Simulation summary

Calculations on gold diffusion via vacancies in hexagonal molybdenum monocarbide in P6̄m2, no. 187 (substitutional on the C site, paired with V_C) with optB86b-vdW on r2SCAN geometries (remark: not checked against measurements; the host rearranges differently round the pair and the lone vacancy) yield a solute–vacancy binding energy (positive = attractive) of 0.84 eV. Calculations on scandium diffusion via vacancies in hexagonal molybdenum phosphide in P6̄m2, no. 187 (substitutional on the Mo site, paired with V_Mo) with RPBE on r2SCAN geometries (remark: not checked against measurements; a structure wasn't relaxed in its final electronic state) yield a solute–vacancy binding energy (positive = attractive) of 0.11 eV. Calculations on Ir migration by the vacancy mechanism in TaSi2 in P6222 (on Si's site, paired with a vacancy of Si) with RPBE on r2SCAN geometries (remark: not checked against measurements) yield a solute–vacancy binding energy (positive = attractive) of 0.30 eV. With RPBE on r2SCAN geometries, we obtain for zirconium diffusion via vacancies in cubic niobium carbide in Fm3̄m, no. 225 (substitutional on the Nb site, paired with V_Nb) (remark: not checked against measurements; the ideal crystal is unstable in this method) a solute–vacancy binding energy (positive = attractive) of -0.04 eV. Calculations on bismuth diffusion via vacancies in cubic rhodium aluminide in Pm3̄m, no. 221 (substitutional on the Rh site, paired with V_Rh) with RPBE on r2SCAN geometries (remark: not checked against measurements; may not be converged with the cell's size) yield a solute–vacancy binding energy (positive = attractive) of 0.36 eV. Calculations on lithium diffusion via vacancies in hexagonal Ta₂AlC in P6₃/mmc, no. 194 (substitutional on the Al site, paired with V_Al) with optB86b-vdW on r2SCAN geometries (remark: not checked against measurements) yield a solute–vacancy binding energy (positive = attractive) of -0.14 eV. With PBEsol on r2SCAN geometries, we obtain for osmium diffusion via vacancies in trigonal Ni₂Al₃ in P3̄m1, no. 164 (substitutional on the Al site, paired with V_Al) (remark: not checked against measurements; the host rearranges differently round the pair and the lone vacancy; in the lowest pair an atom of Ni has filled the Al vacancy and left its own site empty) a solute–vacancy binding energy (positive = attractive) of 0.41 eV. With DFT (r2SCAN), we obtain for platinum diffusion via vacancies in cubic OsAl in Pm3̄m, no. 221 (substitutional on the Os site, paired with V_Os) (remark: not checked against measurements) a solute–vacancy binding energy (positive = attractive) of 0.20 eV. Calculations on V migration by the vacancy mechanism in HfB2 in P6/mmm (on Hf's site, paired with a vacancy of Hf) with PBEsol on r2SCAN geometries (remark: not checked against measurements; may not be converged with the cell's size) yield a solute–vacancy binding energy (positive = attractive) of 0.33 eV. Calculations on Cu migration by the vacancy mechanism in NiSi2 in Fm-3m (on Ni's site, paired with a vacancy of Ni) with optB86b-vdW on r2SCAN geometries (remark: not checked against measurements) yield a solute–vacancy binding energy (positive = attractive) of 0.10 eV. With DFT (r2SCAN), we obtain for Pd migration by the vacancy mechanism in NbSi2 in P6222 (on Nb's site, paired with a vacancy of Nb) (remark: not checked against measurements) a solute–vacancy binding energy (positive = attractive) of 0.29 eV. Calculations on cadmium diffusion via vacancies in orthorhombic titanium disilicide in Cmcm, no. 63 (substituting for Si, with an Si vacancy partner, cell setting a < c < b) with PBEsol on r2SCAN geometries (remark: not checked against measurements) yield a solute–vacancy binding energy (positive = attractive) of -0.01 eV.